First-principles data

a-InGaZnO₄ at a low density of 5.53 g/cm³, O atom (bonded to 2 In, 1 Ga and 1 Zn; 3.54 Å from the defect) at an O vacancy holding one H (charge +1; as H on metal; the missing O was bonded to 2 In and 1 Zn; nearest metals In at 1.9 Å, In at 2.0 Å, In at 3.2 Å, Zn at 3.4 Å and In at 3.4 Å) by LAK on r2SCAN geometries (remark: such values missed their lab check; a learned potential made the glass; includes a lasting rearrangement of the glass) => nuclear quadrupole coupling constant C_Q of ¹⁷O 2.00 MHz
hydroxylated α-cristobalite SiO₂(101) with 4.9 single silanols per nm², etch step (*O)3Si(OH) + FNO(g) → (*O)3SiF + OH(NO)(g) (FNO replacing OH), 1.63 nm² cell by ωB97M-V//r2SCAN+rVV10 (remark: r2SCAN+rVV10 missed its lab check on barriers; a lower path may exist) => barrier height measured from the adsorbed state 0.75 eV, E_TS − E_separated reactants 0.32 eV, reverse activation barrier relative to the adsorbed products 1.17 eV, highest overall barrier between any state and a later state, with the desorption step counted 0.75 eV